When Ir_6 on clean β-Si3N4(0001) (unreacted adsorbed state) is calculated with DFT-PBEsol (remark: the same calculation in r2SCAN+rVV10 missed its lab check; the program warned about an electronic state; the surface is metastable, as it has a lower form), the energy of the heaped or upright form less the flat-lying form is -0.02 eV. We ran r²SCAN+rVV10 on Rh_4 cluster on the clean W-terminated WC(0001) surface (unreacted adsorbed state) (remark: this method missed its lab check; a larger cell may hold a lower, longer shape) and found that its energy of the heaped or upright form less the flat-lying form is 3.11 eV. When Co_4 on α-cristobalite SiO2(101) with 4.9 F/nm² (unreacted adsorbed state) is calculated with HSE06+D3(BJ)//r²SCAN+rVV10 (remark: the same calculation in r2SCAN+rVV10 missed its lab check; rests on an intact structure that is metastable against reacting with the surface; the flat form isn't level), the energy of the heaped or upright form less the flat-lying form is 0.08 eV. We ran DFT-PBEsol on a 4-atom Sn cluster on the bare GaN(10-10) surface (unreacted adsorbed state) (remark: the same calculation in r2SCAN+rVV10 missed its lab check) and found that its energy of the heaped or upright form less the flat-lying form is 1.20 eV. When a 5-atom Cu cluster on bare CoSi2(111), ending in a Si-Co-Si trilayer (unreacted adsorbed state) is calculated with r²SCAN+rVV10 (remark: this method missed its lab check; a larger cell may hold a lower, longer shape), the energy of the heaped or upright form less the flat-lying form is 1.48 eV. When Ru4/Co(0001) (unreacted adsorbed state) is calculated with r²SCAN+rVV10 (remark: this method missed its lab check; its magnetic state differs between methods), the energy of the heaped or upright form less the flat-lying form is 1.81 eV. When the Ru_5 cluster on a 1T-PtSe2 monolayer (unreacted adsorbed state) is calculated with DFT-PBEsol (remark: the same calculation in r2SCAN+rVV10 missed its lab check; rests on an intact structure that is metastable against reacting with the surface; the flat form isn't level), the energy of the heaped or upright form less the flat-lying form is -0.84 eV. We ran RPBE on a 6-atom Ag cluster on bare TiN(111), ending in Ti (unreacted with the surface) (remark: the same calculation in r2SCAN+rVV10 missed its lab check; a larger cell may hold a lower, longer shape; the slab's magnetism may be an artefact) and found that its energy of the heaped or upright form less the flat-lying form is 0.89 eV. When a 4-atom Ag cluster on bare InP(110) (unreacted with the surface) is calculated with DFT-PBEsol (remark: the same calculation in r2SCAN+rVV10 missed its lab check; an atom lies within the surface; the flat form isn't level), the energy of the heaped or upright form less the flat-lying form is -0.20 eV. When a 6-atom aluminum nucleus on the clean monoclinic HfO2(-111) surface (unreacted adsorbed state) is calculated with HSE06+D3(BJ)//r²SCAN+rVV10 (remark: the same calculation in r2SCAN+rVV10 missed its lab check; the flat form isn't level), the energy of the heaped or upright form less the flat-lying form is -0.31 eV. When Rh4 cluster adsorbed on graphene (unreacted adsorbed state) is calculated with rev-vdW-DF2 (remark: the same calculation in r2SCAN+rVV10 missed its lab check), the energy of the heaped or upright form less the flat-lying form is -0.75 eV. We ran rev-vdW-DF2 on Ru_4 cluster supported on a WS2 monolayer (unreacted adsorbed state) (remark: the same calculation in r2SCAN+rVV10 missed its lab check) and found that its energy of the heaped or upright form less the flat-lying form is -0.94 eV. When Ag_5/H:Si(100)-(2×1), each dimer atom singly H-capped (unreacted adsorbed state) is calculated with r²SCAN+rVV10 (remark: this method missed its lab check), the energy of the heaped or upright form less the flat-lying form is 0.28 eV. We ran r²SCAN+rVV10 on Rh_3 cluster supported on a MoSe2 monolayer (unreacted adsorbed state) (remark: this method missed its lab check; rests on an intact structure that is metastable against reacting with the surface) and found that its energy of the heaped or upright form less the flat-lying form is 0.22 eV. When rhenium cluster (n = 3) on a bare alpha-phase Al2O3(0001) substrate (unreacted adsorbed state) is calculated with r²SCAN+rVV10 (remark: this method missed its lab check), the energy of the heaped or upright form less the flat-lying form is 0.35 eV. When an adsorbed Cu4 cluster on Si0.5Ge0.5(100)-(2×1) with the dangling bond of each surface dimer atom saturated by one H (unreacted adsorbed state) is calculated with DFT-PBEsol (remark: the same calculation in r2SCAN+rVV10 missed its lab check; an atom lies within the surface; rests on an intact structure that is metastable against reacting with the surface; the flat form isn't level), the energy of the heaped or upright form less the flat-lying form is 0.02 eV. We ran DFT-PBEsol on Sb5/Mo(110) (unreacted adsorbed state) (remark: the same calculation in r2SCAN+rVV10 missed its lab check; a much lower form may have been missed; a larger cell may hold a lower, longer shape) and found that its energy of the heaped or upright form less the flat-lying form is 5.23 eV. We ran RPBE on Ir2/W(110) (unreacted adsorbed state) (remark: the same calculation in r2SCAN+rVV10 missed its lab check) and found that its energy of the heaped or upright form less the flat-lying form is 4.10 eV. We ran r²SCAN+rVV10 on a 3-atom Ag cluster on Cu(111) (unreacted with the surface) (remark: this method missed its lab check) and found that its energy of the heaped or upright form less the flat-lying form is 1.04 eV. When the Co_5 cluster on a 1T-HfS2 monolayer (unreacted adsorbed state) is calculated with rev-vdW-DF2 (remark: the same calculation in r2SCAN+rVV10 missed its lab check; rests on an intact structure that is metastable against reacting with the surface; the program warned about an electronic state; the flat form isn't level), the energy of the heaped or upright form less the flat-lying form is 1.32 eV. When Ir6/Ag(111) (unreacted adsorbed state) is calculated with r²SCAN+rVV10 (remark: this method missed its lab check), the energy of the heaped or upright form less the flat-lying form is 0.69 eV. We ran DFT-PBEsol on Bi_2 cluster on the clean Ta-terminated θ-TaN(0001) surface (unreacted adsorbed state) (remark: the same calculation in r2SCAN+rVV10 missed its lab check) and found that its energy of the heaped or upright form less the flat-lying form is 4.16 eV. When a 6-atom Sn cluster on the bare MgO(100) surface (unreacted adsorbed state) is calculated with rev-vdW-DF2 (remark: the same calculation in r2SCAN+rVV10 missed its lab check; the flat form isn't level), the energy of the heaped or upright form less the flat-lying form is -0.92 eV. When Mn_2 on 2D hexagonal BN (monolayer) (unreacted adsorbed state) is calculated with rev-vdW-DF2 (remark: the same calculation in r2SCAN+rVV10 missed its lab check), the energy of the heaped or upright form less the flat-lying form is -0.03 eV.